reaction Rh(C2H4)2(Cp)* → Rh(C2H4)(Cp)* + C2H4* on Rh(111) precovered with 5.7 NH per nm², in-plane cell area 1.57 nm² | harmonic transition-state theory on optB88-vdW//rev-vdW-DF2 (remark: the same calculation in rev-vdW-DF2 missed its lab check on clean surfaces' barriers; may be too fast, as any rise to the separated fragments isn't counted) | log₁₀ of the forward rate constant k_f (s⁻¹) at 200 °C: -0.8 | log₁₀ of the forward rate constant k_f (s⁻¹) at 300 °C: 2.0 | log₁₀ of the forward rate constant k_f (s⁻¹) at 400 °C: 3.9 | log10 γ (reaction probability per gas-phase collision with the surface, no blocking by the layer, 300 °C): -7.0
detachment of CO from surface-bound Mo(CO), with both CO and Mo staying adsorbed, on Mo(321) | harmonic transition-state theory on RPBE//rev-vdW-DF2 | log₁₀ of the forward rate constant k_f (s⁻¹) at 200 °C: 12.4 | log₁₀ of the forward rate constant k_f (s⁻¹) at 300 °C: 12.6 | log₁₀ of the forward rate constant k_f (s⁻¹) at 400 °C: 12.8 | log10(k_rev/s⁻¹) at 300 °C, per site at unit coverages: 12.6
reaction Cu(dmap)2* → Cu(CH3N(CH3)CH2C(CH3)O)(dmap)* + H* on Al-terminated θ-CuAl2(001), dmap: 1-dimethylamino-2-propoxide | harmonic transition-state theory on r2SCAN+rVV10//rev-vdW-DF2 (remark: the same calculation in rev-vdW-DF2 missed its lab check on barriers; the barrier may be too low, as DFT didn't follow the whole path) | log₁₀ of the forward rate constant k_f (s⁻¹) at 200 °C: 1.0 | log₁₀ of the forward rate constant k_f (s⁻¹) at 300 °C: 3.2 | log₁₀ of the forward rate constant k_f (s⁻¹) at 400 °C: 4.8 | log10 γ at 300 °C, γ = reaction probability per gas-surface collision: 0.0
decomposition of adsorbed Al(CH₂CHCH₂)(CH₃) to adsorbed Al(CH₃) and adsorbed CH₂CHCH₂ on Al/Rh-terminated RhAl(110) | harmonic transition-state theory on RPBE//rev-vdW-DF2 | log₁₀ of the forward rate constant k_f (s⁻¹) at 200 °C: 10.9 | log₁₀ of the forward rate constant k_f (s⁻¹) at 300 °C: 11.2 | log₁₀ of the forward rate constant k_f (s⁻¹) at 400 °C: 11.4 | log10(k_rev/s⁻¹) at 300 °C, per site at unit coverages: 5.8
the reaction MoH2Cp2* → MoH2(cyclo[CCHCHCHCH])(Cp)* + H* on Si-terminated Mo3Si(110) | harmonic transition-state theory on RPBE//rev-vdW-DF2 (remark: the reactant is unbound in this method, so this means little) | log₁₀ of the forward rate constant k_f (s⁻¹) at 200 °C: 11.1 | log₁₀ of the forward rate constant k_f (s⁻¹) at 300 °C: 11.5 | log₁₀ of the forward rate constant k_f (s⁻¹) at 400 °C: 11.8
Al(CH₃)₃Br* fragmentation step giving Al(CH₃)₂Br* + CH₃* on an W(110) slab | harmonic transition-state theory on optB88-vdW//rev-vdW-DF2 (remark: the same calculation in rev-vdW-DF2 missed its lab check on barriers; a bond is so stretched that an adsorbate may be little more than its pieces; a reactant or product has no intact minimum) | log₁₀ of the forward rate constant k_f (s⁻¹) at 200 °C: 12.3 | log₁₀ of the forward rate constant k_f (s⁻¹) at 300 °C: 12.3 | log₁₀ of the forward rate constant k_f (s⁻¹) at 400 °C: 12.4
the reaction Ir(CH3C(O)CC(CH3)O)(CO)2* → Ir(CO)2* + CH3C(O)CC(CH3)O* on Ir(211) | harmonic transition-state theory on rev-vdW-DF2 (remark: this method missed its lab check on barriers) | log₁₀ of the forward rate constant k_f (s⁻¹) at 200 °C: 8.4 | log₁₀ of the forward rate constant k_f (s⁻¹) at 300 °C: 9.1 | log₁₀ of the forward rate constant k_f (s⁻¹) at 400 °C: 9.6 | log10(k_rev/s⁻¹) at 300 °C, per site at unit coverages: 3.7
*CH₃N(CH₃)CH₂CN(CH)CH₃ → *CH₃N(CH₂)CH₂CN(CH)CH₃ + *H on the Al/Co-terminated CoAl(110) facet | harmonic transition-state theory on optB88-vdW//rev-vdW-DF2 (remark: the same calculation in rev-vdW-DF2 missed its lab check on barriers) | log₁₀ of the forward rate constant k_f (s⁻¹) at 200 °C: 6.0 | log₁₀ of the forward rate constant k_f (s⁻¹) at 300 °C: 7.2 | log₁₀ of the forward rate constant k_f (s⁻¹) at 400 °C: 8.1 | log10(k_rev/s⁻¹) at 300 °C, per site at unit coverages: 3.3
the reaction COH* → CO* + H* on Si-terminated hexagonal MoSi2(10-11) | harmonic transition-state theory on rev-vdW-DF2 (remark: this method missed its lab check on barriers) | log₁₀ of the forward rate constant k_f (s⁻¹) at 200 °C: 6.3 | log₁₀ of the forward rate constant k_f (s⁻¹) at 300 °C: 7.5 | log₁₀ of the forward rate constant k_f (s⁻¹) at 400 °C: 8.3 | log10(k_rev/s⁻¹) at 300 °C, per site at unit coverages: -2.5
CH₃NC(CH₃)(O)NCH₃_ads → Me-amd_ads + O_ads on the (10-15) face of Ru, Me-amd: N,N'-dimethylacetamidinate | harmonic transition-state theory on rev-vdW-DF2 (remark: this method missed its lab check on barriers) | log₁₀ of the forward rate constant k_f (s⁻¹) at 200 °C: 8.5 | log₁₀ of the forward rate constant k_f (s⁻¹) at 300 °C: 9.4 | log₁₀ of the forward rate constant k_f (s⁻¹) at 400 °C: 10.1 | log10(k_rev/s⁻¹) at 300 °C, per site at unit coverages: -4.9
decomposition of adsorbed COOH to adsorbed CO and adsorbed OH on Al/Ir-terminated IrAl(110) | harmonic transition-state theory on r2SCAN+rVV10//rev-vdW-DF2 (remark: the same calculation in rev-vdW-DF2 missed its lab check on barriers) | log₁₀ of the forward rate constant k_f (s⁻¹) at 200 °C: 4.5 | log₁₀ of the forward rate constant k_f (s⁻¹) at 300 °C: 6.0 | log₁₀ of the forward rate constant k_f (s⁻¹) at 400 °C: 7.0 | log10(k_rev/s⁻¹) at 300 °C, per site at unit coverages: -3.7
breakdown of O₂ already adsorbed on mixed nickel/silicon-terminated NiSi(111) into 2 adsorbed oxygen atoms | harmonic transition-state theory on rev-vdW-DF2 (remark: this method missed its lab check on barriers; it probably has a faster way to split) | log₁₀ of the forward rate constant k_f (s⁻¹) at 200 °C: 12.9 | log₁₀ of the forward rate constant k_f (s⁻¹) at 300 °C: 12.9 | log₁₀ of the forward rate constant k_f (s⁻¹) at 400 °C: 12.9 | log10(k_rev/s⁻¹) at 300 °C, per site at unit coverages: -23.8 | log10 γ at 300 °C, γ = reaction probability per gas-surface collision: 0.0
the reaction RuCl2* → RuCl* + Cl* on Ru/Si-terminated CsCl-type RuSi(110) | harmonic transition-state theory on optB88-vdW//rev-vdW-DF2 (remark: the same calculation in rev-vdW-DF2 missed its lab check on barriers) | log₁₀ of the forward rate constant k_f (s⁻¹) at 200 °C: 3.7 | log₁₀ of the forward rate constant k_f (s⁻¹) at 300 °C: 5.4 | log₁₀ of the forward rate constant k_f (s⁻¹) at 400 °C: 6.6 | log10(k_rev/s⁻¹) at 300 °C, per site at unit coverages: 9.1
dissociation of adsorbed CH₃C(C)O into adsorbed CH₃CC and an adsorbed O atom on Si-terminated MnP-type RhSi(011) (axes b < a < c) | harmonic transition-state theory on RPBE//rev-vdW-DF2 | log₁₀ of the forward rate constant k_f (s⁻¹) at 200 °C: -1.2 | log₁₀ of the forward rate constant k_f (s⁻¹) at 300 °C: 1.5 | log₁₀ of the forward rate constant k_f (s⁻¹) at 400 °C: 3.3 | log10(k_rev/s⁻¹) at 300 °C, per site at unit coverages: 7.6
reaction NH₃* + F* → NH₂* + HF* on Si-terminated C54-TiSi₂(111) | harmonic transition-state theory on RPBE//rev-vdW-DF2 | log10 of the forward rate coefficient in s⁻¹ per surface site at 200 °C, for unit coverages of the reactants: 4.1 | log10 of the forward rate coefficient in s⁻¹ per surface site at 300 °C, for unit coverages of the reactants: 5.5 | log10 of the forward rate coefficient in s⁻¹ per surface site at 400 °C, for unit coverages of the reactants: 6.5 | log10(k_rev/s⁻¹) at 300 °C, per site at unit coverages: 11.3
the reaction AlH(N(CH3)2)* → AlH* + N(CH3)2* on Al-terminated γ-TiAl(110) | harmonic transition-state theory on r2SCAN+rVV10//rev-vdW-DF2 (remark: the same calculation in rev-vdW-DF2 missed its lab check on barriers; the slab's lower magnetic state isn't used) | log₁₀ of the forward rate constant k_f (s⁻¹) at 200 °C: 4.6 | log₁₀ of the forward rate constant k_f (s⁻¹) at 300 °C: 6.2 | log₁₀ of the forward rate constant k_f (s⁻¹) at 400 °C: 7.2 | log10(k_rev/s⁻¹) at 300 °C, per site at unit coverages: 8.2